According to PBE, hexagonal BaVSe$_3$ (AFM, alternating (0001) planes) has a magnetic moment per atom of 0.00 μB/atom. At the r2SCAN level, Mn3NiN in Pm-3m shows a magnetic moment per atom of 1.98 μB/atom. At the WC level, rhombohedral Mo$_2$RhCoAl$_4$ in R$\bar{3}$m (P = 12 GPa) shows a magnetic moment per atom of 0.32 μB/atom. According to LDA, trigonal Mn$_2$Sb$_2$Te$_5$ in P$\bar{3}$m1 (strained +1.5% in shear between [1$\bar{1}$00] and [0001]) has a magnetic moment per atom of 1.09 μB/atom. According to r2SCAN, tetragonal CrO in P4$_2$/mmc (biaxial ε$_∥$ = -0.8%, (001) plane) has a magnetic moment per atom of 0.00 μB/atom. At the r2SCAN level, Sr2RuFeO6 in I4/mmm shows a magnetic moment per atom of 0.00 μB/atom. According to PBE+U, Gd2Ge2O7 in Fd-3m has a magnetic moment per atom of 0.00 μB/atom. According to PBEsol, orthorhombic CrNbS$_4$ in Cmmm (biaxial ε$_∥$ = -2.25%, (001) plane) has a magnetic moment per atom of 0.41 μB/atom.